Q: What does r2SCAN meta-GGA give for Ca2 O6 Re1 Ti1 [P2₁/m]?
A: The computed E_gap is 1.21 eV.

Q: What does HSE06 hybrid DFT give for Fe1 Ir2 Na1 O8 [P2/c]?
A: The computed E_gap is 1.52 eV.